Simulation summary

[LDA] Zr on nitride planes Al·Al·Al·Al·Al·Al·Al·Ga on GaN at +0.5% strain (remark: planes in order from the GaN): sheet density = 24.9 10¹²/cm², mean barrier height = 1.41 eV, least buckling of a nitride plane = 0.54 Å, depth of the electron gas = 11.3 Å, subband splitting = 0.299 eV
[DFT-PBE] IrPtBe2 [Fm-3m]: net magnetic moment = 0.00 μB per atom
[DFT-r2SCAN] NiCaGe [Pnma]: volume = 19.8 Å³ per atom
[r2SCAN+rVV10] CsCaP [P63/mmc], (10-11) surface: surface energy = 0.11 J/m²
[DFT-r2SCAN] PbCdPd2 [Fm-3m]: formation energy = -0.31 eV per atom
[DFT-r2SCAN] Sn3AlNb5 [Cmcm]: density = 8.24 g/cm³, energy above competing phases = 123 meV/atom, cohesive energy = 5.19 eV/atom, states at Fermi level = 0.65 per eV per atom
[PBEsol rigid separation] TiC/HfO2 (2.9 nm)/SiO2 (0.4 nm) stack with 3 N in the O plane, 4 Ga in the contact plane and 3 B in the second plane: work of separation = 4.75 J/m²
[DFT-r2SCAN] YAgSi [P-62m], (11-21) surface: surface energy = 1.29 J/m²
[HSE06, with the vacuum from r2SCAN+rVV10] CsAs4O6I (0001) [P6/mmm]: ionisation energy by HSE06 = 6.62 eV, electron affinity by HSE06 = 3.09 eV
[the study of a defect (r2SCAN, against HSE06's band edges)] tetragonal Na3PS4 [P-42_1c], point defect H_i: defect's formation energy in mid-gap, under the growth that favours it = 1.85 eV
[DFT-PBEsol] Re2VSi2 [I4/mmm]: computed band gap = 0.00 eV
[DFT-r2SCAN] Nd2O2Se (001) [I4/mmm] (remark: may be polar): surface energy = 2.02 J/m²